With r2SCAN meta-GGA, we obtain for Si-site Ti at the (011) twin boundary in NiSi (MnP structure type) (one solute atom per 0.66 nm²) (remark: not checked against measurements) an energy of the solute at its most stable segregation site minus that on a substitutional site in bulk NiSi of 0.05 eV. With HSE06 ΔSCF on r2SCAN+rVV10 geometries, we obtain for a Cl atom (bonded to Si of the surface) of reacted SiHCl3 (split into Cl2H2OSi (with OH from the slab, with no bond to the surface) and Cl (on Si)) on OH/H-terminated Si(100)-(2×1) (one of each per dimer, all OH on the same side of the dimer row) (coverage 0.85 per nm²) (remark: not checked against measurements; other products may be lower) a chemical shift ΔE_b of the chlorine 2p3/2 binding energy relative to chlorine bonded to silicon in SiHCl₃ vapour of -3.03 eV.